First-principles data

[harmonic transition-state theory on rev-vdW-DF2] reaction Ta(N(CH3)2)4N* → Ta(N(CH3)2)4* + N* on N-terminated ε-TaN(10-11) (remark: this method missed its lab check on barriers; the saddle has no imaginary mode on a rigid slab; the barrier may be too low, as DFT didn't follow the whole path): log₁₀ of the forward rate constant k_f (s⁻¹) at 200 °C = -2.0, log₁₀ of the forward rate constant k_f (s⁻¹) at 300 °C = 0.6, log₁₀ of the forward rate constant k_f (s⁻¹) at 400 °C = 2.5, log10(k_rev/s⁻¹) at 300 °C, per site at unit coverages = 6.1
[LAK + Boltzmann transport with a constant mean free path] strontium triarsenide [C2/m, monoclinic], r2SCAN structure, axes c < b < a (remark: the same calculation in r2SCAN missed its lab check; without dispersion, so weakly bound layers or chains may lie too far apart; its Fermi surface is small, so slight doping could change this greatly; the mean Hall coefficient's sign depends on the scattering that is assumed; so anisotropic that a polycrystal's value can lie far from the mean): Hall carrier density at 295 K from the absolute value of the average Hall coefficient = 0.0103 ×10²² cm⁻³, carrier Hall mobility normalised to a mean free path of 1 nm at 295 K = 3.01 cm² V⁻¹ s⁻¹
[PBEsol ΔSCF on r2SCAN geometries] gallium nitride, F at the N position, charge 0, atom: Ga with 3 N at 1.99 to 2.06 Å, 2.8 Å from the defect (remark: such values missed their lab check, which had only other elements): Ga 2p core-level shift relative to the perfect crystal = -0.55 eV
[HSE06 on r2SCAN geometries] low-density a-InGaZnO₄ (ρ = 4.75 g/cm³), O atom (bonded to 2 In, 1 Ga and 1 Zn; 3.03 Å from the defect) at an O vacancy (charge 0; the missing O was bonded to 1 In and 3 Zn; nearest metals Zn at 1.6 Å, In at 1.6 Å, Zn at 2.3 Å, Zn at 3.0 Å and Zn at 3.1 Å) (remark: such values missed their lab check; a learned potential made the glass; includes a lasting rearrangement of the glass): electric quadrupole coupling constant C_Q of the O-17 nucleus = 3.85 MHz